Simulation summary

HSE run on ordered GeI1.25Br0.75, isolated sheet (remark: doubtful: it includes the strain energy of another functional's geometry) finished: enthalpy of mixing from the two-dimensional end members GeI2 and GeBr2 of the same structure type = 4.251 meV/atom